Calculated properties

| Formula | Space group | System | Method | Remark | Result |
|---|---|---|---|---|---|
| NaBa$_{7}$MnMo$_{7}$O$_{32}$ | P$\bar{4}$, No. 81 | - | r2SCAN+rVV10 | - | ΔE$_{f}$ -2.62 eV per atom |
| Cs$_{4}$Fe$_{5}$Ge$_{4}$Si$_{3}$O$_{24}$ | P$\bar{1}$, No. 2 | - | r2SCAN+U | the magnetic order is undecided | magnetization 0.10 T; energy gain of the FM state over the most stable alternative spin configuration -47 meV per magnetic atom |
| TaMnCo2 | Fm-3m | (111) surface | r2SCAN | - | surface energy γ 3.00 J m⁻² |
| (0001)-oriented Fe$_{2}$Si surface | P$\bar{3}$m1, No. 164 | slab: large | BEEF-vdW, on RPBE's structures | - | E$_{ads}$(H) from BEEF-vdW 0.09 eV; E$_{ads}$(Cl) from BEEF-vdW -1.32 eV; hydrogen adsorption energy minus chlorine adsorption energy with the BEEF-vdW functional 1.41 eV |
| Nb$_{2}$Rh$_{10}$PSe | P4/mmm, No. 123 | spin polarization neglected | r2SCAN | - | theoretical density 10.70 g/cm^3; cohesive energy E$_{c}$ 5.80 eV per atom; total DOS at the Fermi energy 0.662 per eV per atom |
| Nb$_{3}$Sb | Pm$\bar{3}$n, No. 223 | O$_{\mathrm{i}}$ defect | r2SCAN | - | volume change on inserting one O atom 11.5 Å3 |
| (110)-oriented Mg$_{15}$BeSnSi$_{15}$As$_{24}$P$_{8}$ surface | P1, No. 1 | - | r2SCAN | - | surface energy γ 0.79 J m⁻² |
| Hf$_{2}$Nb$_{3}$C$_{2}$ | I4/mmm, No. 139 | face: (0 0 1) | r2SCAN | - | surface energy of the most stable (001) termination 2.10 J m⁻²; work function Φ of the (001) surface (lowest-energy termination) 3.29 eV |
| (11$\bar{2}$0)-oriented wurtzite BeS surface | - | - | r2SCAN+rVV10 | - | surface energy γ 0.79 J m⁻² |
| Y$_{2}$ScO$_{4}$ | Cmc2$_{1}$, No. 36 | - | r2SCAN | - | mean atomic volume 12.8 Å³/atom |
| Mg$_{17}$OsS$_{18}$ | P4/mmm, No. 123 | - | r2SCAN+rVV10 | - | mean atomic volume 17.2 Å³/atom |
| h-MgO | P63/mmc | interstitial Ag | r2SCAN, against HSE06's band edges | - | donor transition level below the conduction band minimum 0.71 eV; depth of the defect's deepest level from the nearer band edge 0.71 eV |
| VPO$_{2}$F$_{6}$ | P1, No. 1 | - | r2SCAN+rVV10 | - | theoretical density 3.11 g/cm^3; energy relative to competing phases 53 meV atom⁻¹; cohesive energy E$_{c}$ 4.66 eV per atom |
| LuY$_{2}$Ni | Pnma, No. 62 | - | r2SCAN | - | ΔE$_{f}$ -0.21 eV per atom |
| Zr$_{3}$SnO$_{8}$ | P$\bar{4}$m2, No. 115 | - | r2SCAN | - | mean atomic volume 14.2 Å³/atom |
| CaO | Pm$\bar{3}$m, No. 221 | - | r2SCAN0 | - | net spin moment 0.00 μ_B/atom |